Computed values

When an As vacancy with added H near the interface of Al2O3 on cation-terminated In0.5Ga0.5As(001) (7.9 Å beneath interface 1 in In0.5Ga0.5As, upper cation-terminated (001) In0.5Ga0.5As–Al2O3 interface) is calculated with DFT-HSE06 (remark: one site in one model; a metastable level; this method missed its lab check), the trap energy ET − EV for the +2/+1 transition, with respect to the In0.5Ga0.5As valence band is 0.42 eV.